r²SCAN with semicore states gives an O atom (bonded to 2 In, 1 Ga and 1 Zn at 2.01 to 2.19 Å) in melt-quenched amorphous InGaZnO4 (quench rate 3 K/ps) (defect-free, quenched sample 4) (remark: such values missed their lab check; a learned potential made the glass) a quadrupole coupling C_Q of ¹⁷O of 2.14 MHz.